At the r2SCAN+rVV10 level, a Si atom (in H2ISi; bonded to 2 H and I, and to O of the surface) of reacted SiH2I2 (split into H2ISi (on La and O) and I (on La)) on bare hexagonal La2O3(0001) (coverage 0.83 per nm²) (remark: other products may be lower) shows a smallest bond length d(Si–H) of 1.48 Å, a distance from Si to its farthest bonded H neighbor of 1.49 Å, a Si–I bond length of 2.47 Å, a Si–O bond length to the surface of 1.62 Å and a vertical offset Δz from the highest non-H atom of the pre-adsorption surface of 2.1 Å.
At the r2SCAN+rVV10 level, a Si atom (bonded to 3 H and N, and to 2 Cu of the surface) of intact adsorbed SiH3(NMe2) on pristine Cu(111) (coverage 1.14 per nm²) shows a smallest bond length d(Si–H) of 1.49 Å, a distance from Si to its farthest bonded H neighbor of 1.67 Å, a Si–N bond length of 1.79 Å, a Si–Cu bond length to the surface of 2.32 Å and a vertical offset Δz from the highest non-H atom of the pre-adsorption surface of 2.0 Å.
According to r2SCAN+rVV10, a Si atom (bonded to 3 H and N, and to 2 Co of the surface) of intact adsorbed trisilylamine on pristine Co(0001) (coverage 1.19 per nm²) (remark: at best metastable, as a reacted form is lower) has a smallest bond length d(Si–H) of 1.49 Å, a distance from Si to its farthest bonded H neighbor of 1.69 Å, a Si–N bond length of 1.79 Å, a Si–Co bond length to the surface of 2.30 Å and a vertical offset Δz from the highest non-H atom of the pre-adsorption surface of 1.9 Å.